Calculated properties

At the MACE-MPA-0 (machine-learned potential) level, neutral Sn on the Zn site (6-fold site) in Zn4SnGeO8 (space group C2/m) (28-atom cell, from the pure elements) shows a defect formation energy of 1.97 eV.
At the optPBE-vdW level, a neutral vacant Rh site (11-fold site) in ScRh6As4 (space group P-6m2) (33-atom cell, from the pure elements) (remark: doubtful: it includes the strain energy of another functional's geometry) shows a defect formation energy of 0.43 eV.